Crystal & Space group & Functional & Result \\
\hline
CaZnSSe & R3m & GGA-PBEsol & crystal density 3.423 g/cc; mean nearest-neighbour distance 2.444 angstrom; unit cell dimension a 4.162 angstrom; lattice parameter c 21.00 angstrom; average nearest-neighbor distance at the 4-coordinate Ca site 2.683 angstrom \\
CoVO4 & Cmmm & r²SCAN & crystal density 5.299 g/cc; mean nearest-neighbour distance 1.871 angstrom; unit cell dimension a 6.167 angstrom; b-axis length 6.247 angstrom; lattice parameter c 2.829 angstrom; average nearest-neighbor distance at the 6-coordinate Co site 1.872 angstrom \\